{"compound": "thallium(I) triiodide", "space_group": "R-3m, rhombohedral", "system": "element: Tl", "method": "PBEsol, harmonic", "lowest Γ-point optical phonon frequency (PBEsol, negative if imaginary) [1/cm]": -20, "highest Γ-point phonon frequency without LO-TO splitting (PBEsol) [1/cm]": 135, "PBEsol frequency of the softest cell-doubling mode (negative values denote imaginary modes) [1/cm]": -17, "largest imaginary phonon frequency from PBEsol (shown as negative, 0 if none) [1/cm]": -20, "PBEsol highest phonon frequency ω_max [1/cm]": 167}
{"compound": "LiIrSb", "space_group": "P4/nmm, tetragonal", "system": "element: Sb", "method": "PBEsol, harmonic", "lowest Γ-point optical phonon frequency (PBEsol, negative if imaginary) [1/cm]": 88, "highest Γ-point phonon frequency without LO-TO splitting (PBEsol) [1/cm]": 349, "PBEsol frequency of the softest cell-doubling mode (negative values denote imaginary modes) [1/cm]": 13, "largest imaginary phonon frequency from PBEsol (shown as negative, 0 if none) [1/cm]": 0, "PBEsol highest phonon frequency ω_max [1/cm]": 349, "average phonon frequency (PBEsol) [1/cm]": 197}